Computed values

Calculations on defect chalcopyrite HgIn₂Te₄ with r²SCAN+rVV10 yield a bulk modulus of 29 GPa. When HgIn2Te4 (defect stannite, I-42m) is measured, the bulk modulus is 29.9 GPa (single crystal, ultrasonic pulse superposition).

With r²SCAN+rVV10, we obtain for F₆PdSr (space group R-3) a bulk modulus of 30 GPa.